Compound, Symmetry, Case, Method, Result, measured
monoclinic Sb2S3, No. 12, -, PBE+D3(BJ), density 4.675 g/cm³; mean distance to the nearest neighbour 2.582 Å; lattice constant a 13.48 Å; lattice constant b 3.849 Å; lattice constant c 9.390 Å; β of the conventional cell 97.92 °, "Sb2S3 (stibnite, Pnma): density = 4.63 g/cm³ (specific gravity of mineral)"
Ti4HfCN4, R3m, -2.25% biaxial strain in the (0001) plane, GGA-PBEsol, density of states within about 0.2 eV of the Fermi level 0.328 states/eV per atom, -